Calculated properties

crystal & case & method & binding energy of the two layers [J/m²] \\
\hline
tungsten disulfide & two-dimensional crystal, two layers, turned 180°, S over W & rev-vdW-DF2 & 0.365 \\